amorphous InGaZnO4 with 6.9 OH per nm², surface Ga atom (bonded to 4 O, and to N of the adsorbate; 0.9 Å below the adsorbate-free surface's top heavy atom) beside the adsorbed product of the step O-W(NtBu)2(NMe2)* + H2O → O-W(NtBu)2(OH)* + HNMe2 (earlier: W(NtBu)2(NMe2)2 binds at O-H and loses NMe2 as HNMe2), coverage 0.86 per nm² by r²SCAN ΔSCF on r²SCAN+rVV10 geometries (remark: its lab check passed, but had no case like this; one small patch, and a learned potential made the glass; the surface is metastable, as it has a lower form; the product may have lower forms) → gallium 2p3/2 core-electron binding energy shift (ΔCEBE) from the same level in the substrate 0.06 eV, ΔBE_initial(Ga 2p3/2) vs. substrate peak -0.08 eV, screening component of the substrate-referenced gallium 2p3/2 binding-energy shift 0.14 eV